{"formula": "MgIn2SnAs4", "sg": "I-42m", "case": "(001)-plane biaxial strain: +1%", "xc": "DFT-LDA", "energy relative to the unstrained cell [meV/atom]": 1.105, "mean in-plane stress, positive in tension [GPa]": 0.672}
{"formula": "Mg2SnTe3", "sg": "P-3m1", "xc": "r2SCAN meta-GGA", "volume [Å³/atom]": 29}